Computed values

formula, space group, case, theory, remark, result, measured
PtSr2TeO6, I4/m, +1.5% biaxial strain in the (100) plane, PBE, -, mean atomic volume 14.1 Å3/atom, -
Ge4SeTe3, C2/m, -, r²SCAN, doubtful: the gap is so narrow that the bands may be inverted, reciprocal of the direction-averaged inverse hole effective mass 0.021 m₀, -
cubic AlLaO3, -, -, PBEsol, -, calculated energy band gap 3.49 eV, AlLaO3 (amorphous): band gap = 5.6 eV
AlGaYN3, P3m1, -, GW (G₀W₀@PBE), -, calculated minimum vertical band gap 2.381 eV, -
Sn3TiS4Se4, C2/m, +2% biaxial strain in the (010) plane, revTPSS, -, average DOS within approximately ±0.4 eV of the Fermi level 0.244 states/eV per atom, -
TiAlLuO5, Amm2, at 6 GPa, PET-OMAD-S+D3(BJ) (machine-learned potential), -, mean atomic volume 11.4 Å3/atom, -
Ga3Mn6MgAs3, P-6m2, +2.4% biaxial strain in the (0001) plane, PBEsol, -, net magnetic moment μ 1.00 μB/atom, -
CdZnNbVO7, P1, -, PBE, -, reciprocal of the direction-averaged inverse hole effective mass 2.522 m₀, -